First-principles data

r2SCAN+rVV10 gives Ti2WCo (P4/mmm) (partner: MgO(001)) an interfacial adhesion work with MgO(001) computed using r2SCAN+rVV10 of 2.50 J m⁻². r2SCAN+rVV10 gives ScZrTaOs3 (P4mm) (partner: MgO(001)) an interfacial adhesion work with MgO(001) computed using r2SCAN+rVV10 of 1.38 J m⁻².